Calculations on In4PTe3 (Pm-3m, #221) with GGA-PBEsol (remark: doubtful: the cell and its end members may not have kept one structure) yield an alloy formation enthalpy from the Fm-3m parent compounds InTe and InP of 83.41 meV per atom.